Relaxed structures from a DFT study of these cases:
- H2O adsorbed on a full inhibitor layer of butanal (bound by butanal → C4H7O* + ½ H2; 5.4 per nm²) on bare Pt(111)
- the reaction C4H7O* + H2O → butanal + OH* at a full inhibitor layer of butanal (bound by butanal → C4H7O* + ½ H2; 5.4 per nm²) on bare Pt(111)

They can include metastable forms and reference structures, such as a clean host or a free molecule. Learned potentials proposed many of the starting structures, and made any amorphous part.

A slab (C32H57O9Pt100), relaxed in r2SCAN+rVV10 with the first 50 atoms held:
198
Lattice="13.878 0 0 -6.939 12.0187 0 0 0 30" pbc="T T F"
Pt 0 1.602 6
Pt 2.776 1.602 6
Pt 5.551 1.602 6
Pt 8.327 1.602 6
Pt 11.102 1.602 6
Pt -1.388 4.006 6
Pt 1.388 4.006 6
Pt 4.163 4.006 6
Pt 6.939 4.006 6
Pt 9.715 4.006 6
Pt -2.776 6.41 6
Pt 0 6.41 6
Pt 2.776 6.41 6
Pt 5.551 6.41 6
Pt 8.327 6.41 6
Pt -4.163 8.814 6
Pt -1.388 8.814 6
Pt 1.388 8.814 6
Pt 4.163 8.814 6
Pt 6.939 8.814 6
Pt -5.551 11.217 6
Pt -2.776 11.217 6
Pt 0 11.217 6
Pt 2.776 11.217 6
Pt 5.551 11.217 6
Pt 1.388 0.801 8.266
Pt 4.163 0.801 8.266
Pt 6.939 0.801 8.266
Pt 9.715 0.801 8.266
Pt 12.49 0.801 8.266
Pt 0 3.205 8.266
Pt 2.776 3.205 8.266
Pt 5.551 3.205 8.266
Pt 8.327 3.205 8.266
Pt 11.102 3.205 8.266
Pt -1.388 5.609 8.266
Pt 1.388 5.609 8.266
Pt 4.163 5.609 8.266
Pt 6.939 5.609 8.266
Pt 9.715 5.609 8.266
Pt -2.776 8.012 8.266
Pt 0 8.012 8.266
Pt 2.776 8.012 8.266
Pt 5.551 8.012 8.266
Pt 8.327 8.012 8.266
Pt -4.163 10.416 8.266
Pt -1.388 10.416 8.266
Pt 1.388 10.416 8.266
Pt 4.163 10.416 8.266
Pt 6.939 10.416 8.266
Pt 2.801 0.01 10.514
Pt 8.359 0.023 10.49
Pt 1.425 2.411 10.515
Pt 4.242 2.385 10.534
Pt 6.968 2.408 10.505
Pt 12.493 2.38 10.51
Pt -2.752 4.806 10.539
Pt 0.048 4.775 10.519
Pt 2.8 4.793 10.524
Pt 5.577 4.841 10.509
Pt 8.39 4.795 10.517
Pt -4.14 7.237 10.492
Pt -1.354 7.194 10.476
Pt 1.446 7.195 10.463
Pt 6.95 7.205 10.512
Pt 0.047 9.614 10.469
Pt 2.849 9.62 10.524
Pt 5.588 9.613 10.512
Pt 11.113 0.007 10.602
Pt 9.744 2.41 10.613
Pt 4.225 7.236 10.595
Pt -5.495 9.637 10.578
Pt -2.767 9.626 10.562
Pt -6.915 11.992 10.581
Pt -1.345 11.991 10.633
Pt 8.358 6.42 12.728
Pt -1.27 8.832 12.73
Pt 1.464 8.751 12.706
Pt 7.048 8.812 12.749
Pt 0.098 1.666 12.779
Pt 2.864 1.681 12.762
Pt 8.468 1.774 12.824
Pt 4.218 4.049 12.76
Pt -1.275 4.054 12.76
Pt 7.003 4.093 12.75
Pt -2.632 6.438 12.773
Pt 0.104 6.436 12.752
Pt 2.847 6.433 12.786
Pt 0.057 11.244 12.792
Pt 2.829 11.335 12.781
Pt 5.734 11.217 12.857
Pt -2.673 11.256 12.874
Pt 11.248 1.641 13.009
Pt 5.634 1.697 12.966
Pt 1.473 4.047 13.018
Pt 9.818 4.116 13.042
Pt 5.594 6.427 13.046
Pt -4.066 8.746 12.963
Pt 4.232 8.872 12.964
Pt -5.402 11.252 12.971
O 1.451 11.034 14.43
C 6.342 1.66 14.765
C -3.796 8.028 14.759
C 4.454 9.582 14.766
C -4.7 11.521 14.768
C 11.725 1.581 14.915
O 7.583 1.661 14.915
O -3.006 7.084 14.902
O 5.183 10.574 14.932
O -3.479 11.353 14.941
H 1.371 11.895 14.873
C 1.43 3.907 14.994
C 10.172 4.351 14.971
C 5.687 6.323 15.017
H -0.19 5.31 15.106
H 4.616 4.485 15.194
O -1.009 1.773 15.263
O 11.302 4.263 15.389
H 8.429 5.463 15.448
H 0.784 0.776 15.531
H 3.68 5.904 15.488
O 2.03 3.031 15.562
O 6.499 6.964 15.639
H 10.314 0.245 15.698
H 9.775 1.899 15.7
C 0.635 4.964 15.738
C 4.655 5.451 15.718
H 2.638 9.189 15.671
H -5.194 9.327 15.74
H 1.314 5.826 15.828
H 4.885 0.654 15.868
C 10.639 1.269 15.918
H 4.725 2.374 15.928
H 8.345 3.778 15.872
C 9.011 4.65 15.896
H 3.818 7.931 15.927
C 3.691 9.015 15.933
C -5.579 11.944 15.899
C 5.472 1.572 15.982
C -4.541 8.492 15.981
H -6.334 11.161 16.049
H 8.671 7.655 16.225
H -0.566 3.672 16.932
H 2.767 1.123 16.958
H -3.051 9.702 16.951
C 0.108 4.515 17.094
H -1.429 6.028 17.122
H 6.188 9.696 17.065
C 2.089 0.299 17.182
C 4.873 5.291 17.217
C -3.622 8.794 17.166
H 3.878 10.705 17.235
H 6.979 0.76 17.274
C 6.249 1.574 17.293
C 9.478 4.986 17.309
H 10.112 5.875 17.257
H -2.893 7.987 17.269
C 4.031 9.626 17.289
C 11.093 1.41 17.365
H 6.833 2.496 17.366
H 5.684 4.577 17.383
H 11.548 2.396 17.496
H 3.219 3.91 17.513
H -4.237 11.486 17.531
H 11.883 0.682 17.567
H 5.22 6.239 17.633
H 0.929 4.155 17.718
H 10.125 4.184 17.674
H 2.826 5.593 17.845
C -0.631 5.66 17.771
C 5.445 9.337 17.777
H 0.496 1.566 17.907
C 3.612 4.838 17.935
H 7.656 5.999 17.914
H 5.615 8.266 17.904
H 0.042 6.496 17.983
H 3.304 9.245 18.013
H 9.453 0.259 18.213
H 9.164 1.995 18.161
C 1.102 0.728 18.257
C 9.931 1.235 18.332
C 8.326 5.215 18.274
H -5.215 9.689 18.347
H 7.73 4.307 18.403
H 4.805 0.477 18.48
C 5.342 1.428 18.505
H 4.597 2.226 18.543
C -4.424 8.942 18.452
H -6.518 11.93 18.519
H -1.081 5.343 18.715
H 8.975 7.997 18.718
H 5.63 9.824 18.737
H 3.799 4.68 19
H 1.62 1.037 19.168
H 8.695 5.505 19.26
H -3.787 9.246 19.285
H 10.262 1.321 19.369
H 5.919 1.463 19.431
